DFT results

Formula & Space group & Case & Method & Remark & Result \\
\hline
Pb2FeBiO6 & C2/m & - & DFT (PBEsol) & not the ground state; without LO-TO splitting & top optical phonon 596 cm-1 \\
MgZnO$_2$ (magnesium zinc oxide) & - & slab cut parallel to the (001) plane, parent-cubic {110} orientation, thickness of about 12 Å, with replacement of the outermost zinc by cadmium & DFT (LDA) & - & electron affinity 4.12 eV \\
hexagonal YGaO3 & P63cm & Mn substituting for Ga, 1 in 6 & r2SCAN+rVV10 & - & theoretical widest gap near the Fermi level 2.065 eV; theoretical gap between filled and empty levels 2.065 eV \\
Ti-Ni-Al compound TiNiAl$_2$ & P3m1, no. 156 & - & DFT (LDA) & - & density of states within about 0.4 eV of the Fermi level 0.677 states/eV per atom \\